Simulation summary

| formula | space group | case | method | remark | surface energy [J/m2] |
|---|---|---|---|---|---|
| orthorhombic FeMn3Ge2 | Ibam | (010) facet | r²SCAN | - | 0.98 |
| tetragonal GaCd2CuS4 | I-42m | (101) facet | r²SCAN | - | 0.52 |
| tetragonal Ga2GeSe | I-42d | (102) facet | r2SCAN+rVV10 | - | 0.81 |
| defect chalcopyrite Ga2CdTe4 | - | (110) facet | r2SCAN+rVV10 | may be polar | 0.54 |